Calculated properties

Ni₁₀Sn₃ (space group P6₃/m) by LDA -> near-Fermi-level density of states (DOS, window half-width ≈ 0.4 eV) 1.207 states/eV per atom